Computed values

[r2SCAN] half-Heusler ZrNiGe: main Raman peak position = 249 cm-1, area percentage of the strongest Raman peak = 89, scattering efficiency of the strongest Raman line = 3900 ×10⁻⁹ per cm per sr, total Raman scattering efficiency = 4400 ×10⁻⁹ per cm per sr, ⟨ε∞⟩ = 18.42